Simulation summary

r²SCAN ΔSCF on r²SCAN+rVV10 geometries gives a surface Si atom (bonded to 4 Ni and Si, and to O of the adsorbate; level with the adsorbate-free surface's top heavy atom) beside intact adsorbed WOCl4 on bare NiSi(010), in the setting Pnma, whose b is the shortest axis (coverage 0.89 per nm²) (remark: its lab check passed, but had no case like this; the thin slab distorts; the surface is metastable, as it has a lower form; at best metastable, as a reacted form is lower) a Si 2p3/2 binding energy (referenced to the Fermi level, calibrated to one measured line) of 99.89 eV, a Si 2p3/2 BE shift from the substrate signal of 0.32 eV, a Si 2p3/2 XPS shift due to initial-state effects, measured from the substrate's own peak of 0.08 eV and a core-hole screening contribution to the Si 2p3/2 BE shift relative to the substrate signal of 0.24 eV. transition-state theory on r²SCAN+rVV10 predicts that the ligand transfer Cl* + Al(CH3)3 → CH3* + AlCl(CH3)2, which hands CH3 to a top Zn atom (originally bonded to 4 Cl) on (100) surface of δ-ZnCl2 (1.82 nm² surface cell) (remark: this method missed its lab check on barriers; the products lie above the transition state) has a log10 of the rate in s⁻¹ at which a free site reacts over the barrier with the gas at 1 Torr, 150 °C of -0.8, a log10 of the rate in s⁻¹ at which a free site reacts over the barrier with the gas at 1 Torr, 250 °C of -0.8, a log10 of the rate in s⁻¹ at which a free site reacts over the barrier with the gas at 1 Torr, 350 °C of -0.7, a log10 of the surface reaction rate constant in s⁻¹ at 150 °C, from the adsorbed state of 6.2, a log10 of the surface reaction rate constant in s⁻¹ at 250 °C, from the adsorbed state of 7.1 and a log10 of the surface reaction rate constant in s⁻¹ at 350 °C, from the adsorbed state of 7.8.